Calculations on a surface Zr atom (bonded to 6 O; 1.2 Å below the surface's top heavy atom; one of 4 alike) of hydroxyl-covered monoclinic ZrO2(001) with a bridging OH density of 7.5 × 10¹⁴ cm⁻² with PBEsol ΔSCF on r²SCAN+rVV10 geometries (remark: its lab check passed, but had no case like this; its calibration, in a metal, may not carry over; less sure for a transition metal in a compound) yield a binding energy E_b of the zirconium 3d5/2 level with respect to the vacuum level on a scale anchored to one measured peak of 186.23 eV.